First-principles data

- t-Hf$_{0.75}$Zr$_{0.25}$O$_2$:Ba (P42/nmc) with 3.12% Ba on the cation sublattice and 1.56% charge-compensating V_O on the O sublattice, fully relaxed, single Hf$_{23}$Zr$_8$BaO$_{63}$ SQS: DFT (LDA) (remark: not checked against measurements; the tetragonal cell is distorted, and is tetragonal only on average) shortest edge of the pseudocubic cell 5.047 Å, middle edge of the pseudocubic cell 5.062 Å, longest edge of the pseudocubic cell 5.081 Å
- antipolar orthorhombic (Pbca) HfO$_2$ doped with 6.25 cat.% Ti, on a (001) polar-phase template at -1% epitaxial strain, in its own energetically favored orientation, one Hf$_{30}$Ti$_2$O$_{64}$ quasirandom configuration: r²SCAN+rVV10 (remark: not checked against measurements) shortest edge of the pseudocubic cell 4.949 Å, middle edge of the pseudocubic cell 5.053 Å, longest edge of the pseudocubic cell 5.170 Å
- m-phase HfO$_2$ (P21/c) containing lanthanum at 6.25% and niobium at 6.25% of all cations, on a (001) polar-phase template at +2% epitaxial strain, in its own energetically favored orientation, one Hf$_{28}$La$_2$Nb$_2$O$_{64}$ quasirandom configuration: r²SCAN+rVV10 (remark: not checked against measurements) shortest edge of the pseudocubic cell 5.146 Å, middle edge of the pseudocubic cell 5.160 Å, longest edge of the pseudocubic cell 5.362 Å
- antipolar Pbca Hf$_{0.5}$Zr$_{0.5}$O$_2$ co-doped with 3.12% La and 3.12% Sc on the cation sublattice and charge-compensated by 1.56% vacancies on the O sublattice, fully relaxed, single Hf$_{15}$Zr$_{15}$LaScO$_{63}$ SQS: DFT (r2SCAN) (remark: not checked against measurements) shortest edge of the pseudocubic cell 5.033 Å, middle edge of the pseudocubic cell 5.105 Å, longest edge of the pseudocubic cell 5.261 Å
- tetragonal P42/nmc ZrO$_2$ with Y and Nb substituting 12.5% and 12.5% of the cations, respectively, fully relaxed, single Zr$_{24}$Y$_4$Nb$_4$O$_{64}$ SQS: DFT-PBEsol (remark: not checked against measurements) shortest edge of the pseudocubic cell 5.095 Å, middle edge of the pseudocubic cell 5.113 Å, longest edge of the pseudocubic cell 5.175 Å
- antipolar orthorhombic (Pbca) ZrO2 with Yb on 12.5% of the cation sites and compensating vacancies on 3.12% of the O sites, stress-free, one quasi-random Zr28Yb4O62 cell: DFT (LDA) (remark: not checked against measurements) shortest edge of the pseudocubic cell 5.037 Å, middle edge of the pseudocubic cell 5.074 Å, longest edge of the pseudocubic cell 5.199 Å
- Ce-doped polar orthorhombic HfO$_2$ (Pca2₁) with Ce on 6.25% of cation sites, on a (001) polar-phase template at -1% epitaxial strain, in its own energetically favored orientation, one Hf$_{30}$Ce$_2$O$_{64}$ quasirandom configuration: DFT (r2SCAN) (remark: not checked against measurements) shortest edge of the pseudocubic cell 5.007 Å, middle edge of the pseudocubic cell 5.121 Å, longest edge of the pseudocubic cell 5.216 Å
- oxygen-deficient monoclinic ZrO$_2$ (P21/c) with Sr at a cation fraction of 6.25%, compensating vacancies at 3.12% of the oxygen positions and plane-by-plane dopant filling of contiguous cation planes normal to the polar cell's b axis, supercell of Zr$_{30}$Sr$_2$O$_{62}$, σ$_{ij}$ = 0 for all components: DFT (LDA) (remark: not checked against measurements) shortest edge of the pseudocubic cell 5.086 Å, middle edge of the pseudocubic cell 5.210 Å, longest edge of the pseudocubic cell 5.256 Å